DFT results

a collision-limit estimate on CCSD(T)//PBE0-D3(BJ) predicts that the gas-phase reaction Ir(EtCp)(cod) → Ir(EtCp) + cod (cod: 1,5-cyclooctadiene) (remark: not checked against measurements) has a log10 of an upper bound on the high-pressure rate constant in s⁻¹ at 200 °C of -33.6, a log10 of an upper bound on the high-pressure rate constant in s⁻¹ at 300 °C of -23.8 and a log10 of an upper bound on the high-pressure rate constant in s⁻¹ at 400 °C of -17.0.
a collision-limit estimate on r2SCAN-D4//PBE0-D3(BJ) gives the gas-phase reaction Zr(nPr)(NMe2)3 → Zr(NMe2)3 + nPr (remark: not checked against measurements) a log10 of an upper bound on the high-pressure rate constant in s⁻¹ at 200 °C of -9.1, a log10 of an upper bound on the high-pressure rate constant in s⁻¹ at 300 °C of -4.0 and a log10 of an upper bound on the high-pressure rate constant in s⁻¹ at 400 °C of -0.5.
a collision-limit estimate on CCSD(T)//PBE0-D3(BJ) predicts that the gas-phase reaction GeH2(NH2Me) → GeH2 + MeNH2 (remark: not checked against measurements) has a log10 of an upper bound on the high-pressure rate constant in s⁻¹ at 200 °C of 5.4, a log10 of an upper bound on the high-pressure rate constant in s⁻¹ at 300 °C of 7.5 and a log10 of an upper bound on the high-pressure rate constant in s⁻¹ at 400 °C of 8.9.
a collision-limit estimate on ωB97M-V//PBE0-D3(BJ) gives the gas-phase reaction GaEt3(NCMe) → GaEt3 + MeCN (NCMe: acetonitrile) (remark: not checked against measurements) a log10 of an upper bound on the high-pressure rate constant in s⁻¹ at 200 °C of 12.1 and a log10 of an upper bound on the high-pressure rate constant in s⁻¹ at 300 °C of 13.0.